Cd<sub>3</sub>NbAu<sub>4</sub> (space group P4/mmm)
functional: HISS
lowest q = 0 optical phonon frequency ν<sub>opt</sub> (minus sign if imaginary): 36.87 1/cm